Calculated properties

Task: estimate the r2SCAN result for Ni2 V1 Zn3 (P4/mmm, No. 123).
Answer: density of electronic states g(E) within roughly 0.4 eV on either side of the Fermi level 0.586 states/eV per atom

Task: estimate the r2SCAN result for a neutral indium-site vacancy in In1 Ni4 Y1 (F-43m, No. 216) (periodic cell with 24 atoms).
Answer: density of electronic states g(E) within roughly 0.4 eV on either side of the Fermi level 0.792 states/eV per atom

Q: What does PBEsol give for a neutral platinum-on-aluminum antisite (site 2 of 2) in Al3 Nb1 Pt12 (P4/mmm, No. 123) (periodic cell with 32 atoms)?
A: The density of electronic states g(E) within roughly 0.4 eV on either side of the Fermi level is 0.607 states/eV per atom.

Q: What does PBEsol give for Pd5AuIn6 (P2/m)?
A: The density of electronic states g(E) within roughly 0.4 eV on either side of the Fermi level is 0.334 states/eV per atom.

Task: estimate the PBEsol result for Ge2 Hf1 Rh3 (P63/mmc, No. 194).
Answer: density of electronic states g(E) within roughly 0.4 eV on either side of the Fermi level 0.334 states/eV per atom, Voigt–Reuss–Hill shear modulus 78.31 GPa, E_Hill 209.2 GPa, single-crystal elastic constant C11 343.4 GPa, single-crystal elastic constant C12 186.7 GPa and single-crystal elastic constant C13 140.1 GPa

Task: estimate the PBEsol result for Ru3 Si2 Ta1 (P4/mmm, No. 123).
Answer: density of electronic states g(E) within roughly 0.4 eV on either side of the Fermi level 0.506 states/eV per atom

Q: What does HISS give for zinc replacing aluminum in Al4 Co1 Ni3 (Cmmm, No. 65) (x_Zn = 12.5%)?
A: The density of electronic states g(E) within roughly 0.4 eV on either side of the Fermi level is 0.212 states/eV per atom, the degree of spin polarisation around E_F is 9.87 %, the total spin moment per cell is 3.525 μB and the largest local magnetic moment (spin contribution) is 1.534 μB.

Task: estimate the WC result for TaVMnOs (I4/mmm).
Answer: density of electronic states g(E) within roughly 0.4 eV on either side of the Fermi level 1.089 states/eV per atom

Task: estimate the vdW-DF-C09 result for Ir5 Ta3 (Cmmm, No. 65).
Answer: density of electronic states g(E) within roughly 0.4 eV on either side of the Fermi level 0.682 states/eV per atom

Q: What does r2SCAN give for tin replacing indium in Hf2 In1 Nb2 (I4/mmm, No. 139) (1 of 5 replaced)?
A: The density of electronic states g(E) within roughly 0.4 eV on either side of the Fermi level is 0.829 states/eV per atom.

Task: estimate the r2SCAN result for a neutral N vacancy (next to 5 Ti and 1 V) in ZrTi4VN6 (P1) (36-atom cell).
Answer: density of electronic states g(E) within roughly 0.4 eV on either side of the Fermi level 0.435 states/eV per atom

Q: What does HSE06 give for a neutral La interstitial in La2Pt3Zn4In (P-4m2) (30-atom cell)?
A: The density of electronic states g(E) within roughly 0.4 eV on either side of the Fermi level is 0.460 states/eV per atom.

Q: What does LDA give for Se3 Te3 Ti1 Zr2 (Cm, No. 8)?
A: The density of electronic states g(E) within roughly 0.4 eV on either side of the Fermi level is 0.371 states/eV per atom.

Q: What does PBEsol give for La6ZrO12 (R-3)?
A: The density of electronic states g(E) within roughly 0.4 eV on either side of the Fermi level is 1.018 states/eV per atom.

Q: What does SCAN give for Ir3 Y2 Zn1 (R-3m, No. 166)?
A: The density of electronic states g(E) within roughly 0.4 eV on either side of the Fermi level is 0.718 states/eV per atom.

Task: estimate the optPBE-vdW result for antimony replacing germanium (site 2 of 6) in ordered Sn0.3Ge0.6Si0.1 (Cm, No. 8) (1 of 18 replaced).
Answer: density of electronic states g(E) within roughly 0.4 eV on either side of the Fermi level 0.157 states/eV per atom

Q: What does PBEsol give for Sb substituting for Mo in MoN (P3m1) (1 in 18)?
A: The density of electronic states g(E) within roughly 0.4 eV on either side of the Fermi level is 0.528 states/eV per atom.

Task: estimate the AM05 result for Au7 Ni1 (Fm-3m, No. 225) (remark: doubtful).
Answer: density of electronic states g(E) within roughly 0.4 eV on either side of the Fermi level 0.525 states/eV per atom

Task: estimate the HSE06 result for zirconium replacing bismuth in Bi1 Cu3 Se4 (I-42m, No. 121) (1 of 4 replaced).
Answer: density of electronic states g(E) within roughly 0.4 eV on either side of the Fermi level 0.319 states/eV per atom

Task: estimate the r2SCAN result for Sc1 Ta8 V15 (R-3m, No. 166).
Answer: density of electronic states g(E) within roughly 0.4 eV on either side of the Fermi level 1.306 states/eV per atom

Task: estimate the r2SCAN-L result for Cu substituting for Fe (16-fold site) in HfFe5 (F-43m) (1 in 20).
Answer: density of electronic states g(E) within roughly 0.4 eV on either side of the Fermi level 0.723 states/eV per atom, degree of spin polarisation around E_F -22.73 %, total spin moment per cell 40.38 μB and largest local magnetic moment (spin contribution) 2.931 μB

Task: estimate the AM05 result for Ca2 Ge4 Ir3 Ni1 (C222, No. 21).
Answer: density of electronic states g(E) within roughly 0.4 eV on either side of the Fermi level 0.552 states/eV per atom

Q: What does TM give for gold replacing platinum (site 3 of 3) in Pt5 Pu1 (Cm, No. 8) (1 of 30 replaced)?
A: The density of electronic states g(E) within roughly 0.4 eV on either side of the Fermi level is 1.196 states/eV per atom, the degree of spin polarisation around E_F is 0.29 %, the total spin moment per cell is 0.126 μB and the largest local magnetic moment (spin contribution) is 4.497 μB.

Task: estimate the vdW-DF-cx result for a neutral hafnium-on-zirconium antisite in Al1 Hf2 Zr1 (P4/mmm, No. 123) (periodic cell with 32 atoms).
Answer: density of electronic states g(E) within roughly 0.4 eV on either side of the Fermi level 0.802 states/eV per atom

Q: What does PBEsol give for arsenic replacing silicon in C54 TiSi2 (Fddd, No. 70) (1 of 24 replaced)?
A: The density of electronic states g(E) within roughly 0.4 eV on either side of the Fermi level is 0.347 states/eV per atom.

Q: What does r2SCAN+SOC give for Si8 Ta6 Ti1 Zr3 (P1, No. 1)?
A: The density of electronic states g(E) within roughly 0.4 eV on either side of the Fermi level is 0.350 states/eV per atom.

Q: What does WC give for TaNiSi (P-62m)?
A: The density of electronic states g(E) within roughly 0.4 eV on either side of the Fermi level is 0.682 states/eV per atom.

Q: What does rMS-RPBEl give for tantalum replacing tungsten in Lu1 O4 W1 (P2/c, No. 13) (1 of 4 replaced)?
A: The density of electronic states g(E) within roughly 0.4 eV on either side of the Fermi level is 0.371 states/eV per atom.

Q: What does HSE06 give for a neutral Ga-on-Sc antisite in Y2ScGa6 (P-31m) (54-atom cell)?
A: The density of electronic states g(E) within roughly 0.4 eV on either side of the Fermi level is 0.338 states/eV per atom.

Task: estimate the optB88-vdW result for F5 O1 Ti2 (Imm2, No. 44).
Answer: density of electronic states g(E) within roughly 0.4 eV on either side of the Fermi level 0.440 states/eV per atom, degree of spin polarisation around E_F 60.54 % and largest local magnetic moment (spin contribution) 0.475 μB

Q: What does HSE06 give for calcium replacing lanthanum (18-fold site) in Co1 Ge4 La2 Pd3 (P4mm, No. 99) (1 of 8 replaced)?
A: The density of electronic states g(E) within roughly 0.4 eV on either side of the Fermi level is 0.475 states/eV per atom.

Q: What does r2SCAN give for Ni3 Rh3 Ta2 (Pmmm, No. 47)?
A: The density of electronic states g(E) within roughly 0.4 eV on either side of the Fermi level is 0.553 states/eV per atom.